Computed values

Compound  Symmetry  Case  Functional  Remark  Result
Ge2STe  R3m  -  r2SCAN+rVV10  -  calculated band gap 0.63 eV
Au2Bi4Tl  P42/mnm  (110) surface plane  r2SCAN+rVV10  perhaps lowered by a distortion  surface energy 0.46 J/m²
Ti6MoRh5  Cmmm  -  DFT-r2SCAN  -  density 8.39 g/cm³; energy above competing phases 8 meV/atom; cohesive energy 5.83 eV/atom; states at Fermi level 0.90 per eV per atom
Nd2InTe  R-3m  -  r2SCAN+rVV10  -  volume 32.1 Å³ per atom
B6Nb3Ta2  Cmmm  (151) surface plane  DFT-r2SCAN  -  surface energy 3.17 J/m²
La2NiBi4  P-4m2  -  DFT-r2SCAN  -  volume 29.8 Å³ per atom
FeNiO12V4  C2/m  -  DFT-r2SCAN  -  volume 11.1 Å³ per atom
Bi12CaRh4  Im-3  -  DFT-r2SCAN  -  density 10.54 g/cm³; energy above competing phases 17 meV/atom; cohesive energy 3.27 eV/atom; states at Fermi level 0.41 per eV per atom